{"compound": "tetragonal Au₃Ag₅", "space_group": "I-4m2", "method": "SevenNet-0 (machine-learned potential)", "remark": "without LO-TO splitting", "highest zone-center phonon [cm⁻¹]": 133}
{"compound": "IrRh2NiAl4", "space_group": "R-3m", "method": "DFT (LDA)", "density of states within about 0.4 eV of the Fermi level [states/eV per atom]": 0.480}